First-principles data

- isolated slab with 2 metal-atom layers built from bulk P21/c Hf0.5Zr0.5O2 in the (001) orientation, Hf and Zr in alternate planes, with 2 × (O replaced by 2 F) on each face per 27 Å² cell: r²SCAN on r²SCAN+rVV10 geometries (remark: not checked against measurements) absolute value of the vacuum-level discontinuity across the film 0.06 eV